DFT results

HSE06 gives Al on Zr's site next to Y on Zr's site in monoclinic ZrO2 in P21/c (charge -1, spin 1/2, about C1 symmetry, nucleus: Zr with 7 O at 2.05 to 2.28 Å, 6.76 Å from the atom with the most spin) (remark: this charge is never the stable one; the isotropic part is numerically unsure by about 3 MHz; the isotropic part lacks core polarization) a ⁹¹Zr principal hyperfine coupling constant of smallest magnitude of -0.92 MHz, a ⁹¹Zr hyperfine interaction tensor eigenvalue of second-largest magnitude of -0.94 MHz and a largest-magnitude principal value of the ⁹¹Zr hyperfine tensor of -1.63 MHz.